hybrid DFT (HSE06) gives PbSrP in P4/nmm (remark: without LO-TO splitting) a highest zone-center phonon of 330 cm-1. DFT (r2SCAN) predicts that Zn₃MgSe₂Te₂ in P3m1 (external pressure of 2 GPa) (remark: without LO-TO splitting) has a highest zone-center phonon of 322 cm-1. DFT (r2SCAN) predicts that Sn₂RbCsO₃ in C2 (remark: without LO-TO splitting) has a highest zone-center phonon of 670 cm-1. DFT (PBEsol) gives Hg5ZnS2Te4 in P3m1 (on the lattice of Cd5ZnS2Te4) (remark: without LO-TO splitting) a highest zone-center phonon of 298 cm-1. Stillinger-Weber (force field) gives Hg₃S₂Se in Imm2 (remark: without LO-TO splitting) a highest zone-center phonon of 345 cm-1. MACE-MPA-0 (machine-learned potential) gives Sr2BiNbO6 in C2/m (remark: without LO-TO splitting) a highest zone-center phonon of 687 cm-1. PET-OMAD-S (machine-learned potential) predicts that Cu₂Si in Immm (remark: without LO-TO splitting) has a highest zone-center phonon of 293 cm-1. DFT (PBEsol) gives ordered Hf₀.₅Ti₀.₅Au in P4mm (-0.75% biaxial strain parallel to (001)) (remark: without LO-TO splitting) a highest zone-center phonon of 256 cm-1. r2SCAN+D3(BJ) predicts that Sc2GeS4 in R-3m (remark: without LO-TO splitting) has a highest zone-center phonon of 378 cm-1. Stillinger-Weber (force field) gives Cd₂Hg₂Se₃Te in Pm ((100)-plane biaxial strain: +1.5%, cell clamped out of plane) (remark: without LO-TO splitting) a highest zone-center phonon of 233 cm-1. hybrid DFT (HSE06) predicts that ordered Hg₀.₂Zn₀.₈Te in R3m (remark: without LO-TO splitting) has a highest zone-center phonon of 195 cm-1. PET-OMAD-S (machine-learned potential) gives Hg5ZnSe2Te4 in P3m1 (on the lattice of Cd5ZnSe2Te4) (remark: without LO-TO splitting) a highest zone-center phonon of 187 cm-1. DFT (PBEsol) predicts that VW2MoSi8 in P4/mmm (remark: without LO-TO splitting) has a highest zone-center phonon of 439 cm-1. DFT (PBEsol) gives ordered Ta₀.₅Nb₀.₅Bi in Pmm2 (+1% biaxial strain parallel to (010)) (remark: without LO-TO splitting) a highest zone-center phonon of 213 cm-1. SevenNet-l3i5 (machine-learned potential) gives ZrGeSb in P4/nmm (uniaxial strain ε = +1% along [001]) (remark: without LO-TO splitting) a highest zone-center phonon of 170 cm-1. DFT (r2SCAN) predicts that Mo₄Ti in R3̄m (remark: without LO-TO splitting) has a highest zone-center phonon of 284 cm-1. MACE-MPA-0 (machine-learned potential) gives ilmenite-type SnCaO₃ (remark: without LO-TO splitting) a highest zone-center phonon of 582 cm-1. PET-MAD-S 1.6 (machine-learned potential) gives Mo₂P₃ in P6̄m2 ((0001)-plane biaxial strain: +2.25%, cell clamped out of plane) (remark: without LO-TO splitting) a highest zone-center phonon of 524 cm-1. hybrid DFT (HSE06) gives Zn₂AgV in P4/mmm (remark: without LO-TO splitting) a highest zone-center phonon of 231 cm-1. HSE03 predicts that Ag2CuRu in P4mm (remark: without LO-TO splitting) has a highest zone-center phonon of 211 cm-1. DFT (PBEsol) gives SbAl₃As₄ in P3m1 (remark: without LO-TO splitting) a highest zone-center phonon of 356 cm-1. DFT (r2SCAN) predicts that La2Cd4Zn2GaSn in C222 (on the lattice of La2Au4Zn2GaSn) (remark: without LO-TO splitting) has a highest zone-center phonon of 224 cm-1. GFN1-xTB (tight binding) gives WMo₂Se₆ in Cm (external pressure of 0.5 GPa) (remark: doubtful: it relaxed to a cell whose proportions differ from the given one's by over 8%; without LO-TO splitting) a highest zone-center phonon of 302 cm-1. r2SCAN+D3(BJ) gives GaInSTe in P3̄m1 (remark: without LO-TO splitting) a highest zone-center phonon of 280 cm-1.